According to LDA, Nb2C in P-3m1 (P = 3 GPa) has a calculated band gap of 0.00 eV. In experiments on NbC0.5 (alloy, orthorhombic) at ambient pressure, the band gap is 0 eV (a metal, no gap). According to HSE06@PBE, cubic BaF2 in Fm-3m (-1.5% strain applied along the [110] axis) has a calculated band gap of 8.90 eV. When unstrained BaF2 (cubic fluorite, Fm-3m) is measured, the band gap is 11.0 eV.